DFT results

With optB88-vdW//r2SCAN+rVV10, we obtain for the reaction Si-H* + MoCl5 → Si-MoCl4* + HCl at a full inhibitor layer of butylphosphonic acid (bound by BuPO3H2 + H* → PC4H10O3* + H2; 5.1 per nm²), less one molecule per cell, on H/Si(100)-(2×1) at one H per dimer atom (in-plane cell area 1.18 nm²) (remark: not checked against measurements; the separated products may be too high) a reaction energy between isolated reactants and isolated products of 1.00 eV.
With r2SCAN+rVV10, we obtain for boron and yttrium co-doped zinc blende AlN, 12.5 at.% B and 12.5 at.% Y on the cation sublattice (fully relaxed, single Al36B6Y6N48 SQS) a CN_eff(N) of 2.9 and a mean bond length of nitrogen atoms of 1.793 Å.
With optB88-vdW//rev-vdW-DF2, we obtain for the CCHCHCHCHCC* + O* → CCHCHCCHCC* + OH* step on the (10-15) surface of Ru (remark: not checked against measurements) a ΔE_rxn (species adsorbed separately) of 0.09 eV.
Calculations on the reaction CH3C(C)O* → CH2C(C)O* + H* on Mo(321) with harmonic transition-state theory on r2SCAN+rVV10//rev-vdW-DF2 (remark: the same calculation in rev-vdW-DF2 missed its lab check on barriers) yield a log10 of the forward rate constant in s⁻¹ at 200 °C of 7.5, a log10 of the forward rate constant in s⁻¹ at 300 °C of 8.4, a log10 of the forward rate constant in s⁻¹ at 400 °C of 9.1 and a log10 of the reverse rate constant in s⁻¹ at 300 °C, per site at unit coverages of 5.9.
Calculations on the gas-phase dissociative electron attachment e⁻ + c-C3F6O → C3F5O (SMILES FC(F)(F)[C]1OC1(F)F) + F⁻ (parent molecule: hexafluoropropylene oxide) with r2SCAN-D4//ωB97X-D3(BJ) (remark: not checked against measurements) yield a thermodynamic energy threshold E_thr at 0 K of 1.64 eV.
Calculations on the first intermediate in the aqueous cleavage of the Ge-H bond of Ge(SiH3)F2-H (a cluster model of SiGe) by HF2⁻ (3 further explicit waters, etchant at 1 mol/L, associative path; at this point: adduct) with ωB97M-V/SMD//B3LYP-D4 yield a Ge-H WBO (bond to leaving group) of 0.90, an IAO charge on the central Ge atom of 1.10 e and an IAO charge on the leaving H of -0.11 e.
With DFT-r2SCAN, we obtain for S on O's site next to interstitial O in α-quartz SiO2 (P3221) (charge +1, C1 symmetry, local vibrational mode: the only one, mainly a stretch of S-O, in a phonon gap) (remark: its lab check passed, but had no case like this) a harmonic wavenumber of 987 cm-1, a harmonic vibrational frequency with ¹⁸O substituted for ¹⁶O at the defect O atom of 948 cm-1 and a harmonic wavenumber ω for ³⁴S labelling of a single ³²S site at a distance of 1.58 Å from the defect O atom of 981 cm-1.
With DFT (LDA), we obtain for antipolar orthorhombic (Pbca) ZrO2 with Ti on 25% of the cation sites (stress-free, one quasi-random Zr24Ti8O64 cell) (remark: not checked against measurements) a shortest cell edge in the pseudocubic setting of 4.901 Å, an intermediate edge length of the pseudocubic cell of 4.960 Å and a longest edge of the pseudocubic cell of 5.137 Å.